Simulation summary

Task: estimate the r2SCAN+SOC result for Ga2NSb (Pmc2_1) (+2.4% strain applied along the [100] axis).
Answer: density of states within about 0.2 eV of the Fermi level 0.142 states/eV per atom

Task: estimate the vdW-DF3-opt1 result for D019 Ni3Sn.
Answer: density of states within about 0.2 eV of the Fermi level 0.577 states/eV per atom